cubic ordered Mg₀.₂₅Cd₀.₇₅S in P-43m, #215, (001) plane strained biaxially by -2.4%, remaining dimensions unchanged by PBEsol => lowest optical phonon at the zone centre (negative if imaginary) 43.84 cm⁻¹
trigonal AlGaN₃Sc in P-3m1, #164 by PET-OMAD-S (machine-learned potential) => lowest optical phonon at the zone centre (negative if imaginary) 96.21 cm⁻¹, mean lattice thermal conductivity at 300 K 8.062 W/(m K), lattice thermal conductivity across the c axis at 300 K 8.568 W/(m K), lattice thermal conductivity along the c axis at 300 K 7.051 W/(m K), mean lattice thermal conductivity at 300 K with a single isotope of each element 8.085 W/(m K)
L12 Fe3Pt in Pm-3m, -3% biaxial strain in the (111) plane by PBEsol => lowest optical phonon at the zone centre (negative if imaginary) 154.3 cm⁻¹
monoclinic Cd₂Mg₂STe₃ in Cm, #8, at 1 GPa by r2SCAN => lowest optical phonon at the zone centre (negative if imaginary) 32.42 cm⁻¹, mean electronic relative permittivity 5.771, long-wavelength refractive index (mean over directions) 2.402
trigonal MgS₄Se₄Zn₇ in P3m1, #156 by PBEsol => lowest optical phonon at the zone centre (negative if imaginary) 25.74 cm⁻¹, mean electronic relative permittivity 6.401, mean lattice thermal conductivity at 300 K 9.825 W/(m K), lattice thermal conductivity across the c axis at 300 K 11.13 W/(m K), lattice thermal conductivity along the c axis at 300 K 7.218 W/(m K), mean lattice thermal conductivity at 300 K with a single isotope of each element 10.22 W/(m K)
rhombohedral AlAsIn₄Sb₄ in R3m, #160 by PBEsol => lowest optical phonon at the zone centre (negative if imaginary) 26.26 cm⁻¹
CuPt-ordered In₀.₅Al₀.₅P, (0001) plane strained biaxially by -3%, remaining dimensions unchanged by PET-OMat-S+D3(BJ) (machine-learned potential) => lowest optical phonon at the zone centre (negative if imaginary) 55.84 cm⁻¹
trigonal CoIn₂Ni₂ in P3m1, #156 by PET-OMat-S (machine-learned potential) => lowest optical phonon at the zone centre (negative if imaginary) 104.8 cm⁻¹
orthorhombic Cd₂O₃Sr in Cmmm, #65 by r2SCAN => lowest optical phonon at the zone centre (negative if imaginary) -157.1 cm⁻¹
rhombohedral K₄Sb₂Zn in R-3m, #166 by PET-MAD-S 1.6 (machine-learned potential) => lowest optical phonon at the zone centre (negative if imaginary) 26.60 cm⁻¹
tetragonal Cu₈Ga in I4/mmm, #139 by SevenNet-l3i5 (machine-learned potential) => lowest optical phonon at the zone centre (negative if imaginary) 124.5 cm⁻¹
orthorhombic AgBaGaZn₂ in Imm2, #44, at 2 GPa by r2SCAN => lowest optical phonon at the zone centre (negative if imaginary) 42.01 cm⁻¹
Cd4Zn3S5Te2 in R3m by Stillinger-Weber (force field) => lowest optical phonon at the zone centre (negative if imaginary) 29.73 cm⁻¹
O1-NiO₂, shear strain of +3% between the [11-20] and [0001] directions by r2SCAN+D3(BJ) => lowest optical phonon at the zone centre (negative if imaginary) 531.7 cm⁻¹
tetragonal LaMgPd₂Si in I-4m2, #119 by MACE-MPA-0 (machine-learned potential) => lowest optical phonon at the zone centre (negative if imaginary) 66.56 cm⁻¹
CuMoO₄-III, -1.5% isotropic strain within the (010) plane by PET-OMat-S (machine-learned potential) (remark: not the ground state) => lowest optical phonon at the zone centre (negative if imaginary) 96.28 cm⁻¹
monoclinic C₂H₃AgClN in P2₁/m, #11, at 1.5 GPa by rVV10 => lowest optical phonon at the zone centre (negative if imaginary) 29.96 cm⁻¹
orthorhombic BiCu₂In in Pmmn, #59 by PBEsol => lowest optical phonon at the zone centre (negative if imaginary) 39.40 cm⁻¹
Sr3Ag2Zn2P4 in P-3m1 by r2SCAN => lowest optical phonon at the zone centre (negative if imaginary) 51.27 cm⁻¹
trigonal GeSSc₄Te₆ in P-3m1, #164 by rVV10 => lowest optical phonon at the zone centre (negative if imaginary) 17.75 cm⁻¹
tetragonal AgAl₂NaS₄ in I-4, #82, +2% isotropic strain within the (001) plane by CHGNet 0.3.0 (machine-learned potential) => lowest optical phonon at the zone centre (negative if imaginary) 35.26 cm⁻¹
orthorhombic CdPb₄S₂Se₃ in Imm2, #44, with the lattice vectors of CdHg₄S₂Se₃ by PET-MAD-S 1.6 (machine-learned potential) => lowest optical phonon at the zone centre (negative if imaginary) -93.55 cm⁻¹
In2Al5As4Bi3 in R3m, +1.6% uniaxial strain along [1-100] by PBEsol => lowest optical phonon at the zone centre (negative if imaginary) 16.64 cm⁻¹
tetragonal Ir₃SrTi₂ in P4/mmm, #123 by SevenNet-l3i5 (machine-learned potential) => lowest optical phonon at the zone centre (negative if imaginary) 42.77 cm⁻¹